DFT results

With r2SCAN+rVV10, we obtain for an isolated slab with 6 metal-atom layers built from bulk antipolar Pbca HfO₂ in the (100) orientation (indexed on a 10.0 × 5.2 × 5.0 Å cell, with 2 × (O added as a peroxide) on each face per 26 Å² cell) (remark: not checked against measurements) a mean cation–O bond length for 4-coordinate O on the higher-vacuum-level side of 2.17 Å, a mean QTAIM charge of O coordinated by 4 cations at the surface with the higher vacuum level of -1.34 e, a mean bond length of peroxide O bound to 1 cation (at the face with the higher vacuum level) of 1.96 Å, a mean Bader charge of peroxide O bound to 1 cation (at the face with the higher vacuum level) of -0.59 e, a mean bond length of peroxide O bound to 2 cations (at the face with the higher vacuum level) of 2.13 Å and a mean Bader charge of peroxide O bound to 2 cations (at the face with the higher vacuum level) of -0.65 e.

Calculations on an isolated slab with 6 metal-atom layers built from bulk antipolar Pbca ZrO₂ in the (100) orientation (indexed on a 10.1 × 5.3 × 5.1 Å cell, with 1 × (O replaced by NH) on each face per 27 Å² cell) with r2SCAN+rVV10 (remark: not checked against measurements) yield an average bond length d_avg of surface O coordinated to 4 metal atoms of 2.20 Å and a mean QTAIM charge of surface O with 4 nearest-neighbour cations of -1.36 e.

With r2SCAN+rVV10, we obtain for a slab model of the orthorhombic Pca21 Hf₀.₅Zr₀.₅O₂ (111) surface (free-standing, 4 cation layers) (polar axis c, Hf and Zr in alternate planes, with 1 × (F⁻ added on the positive face and O replaced by F on the negative face) per 45 Å² cell) (remark: not checked against measurements) a ⟨dM–O⟩ for μ_4-O at the negative polar surface of 2.18 Å and an average net Bader charge of O with 4 cation neighbors at the P− surface of -1.33 e.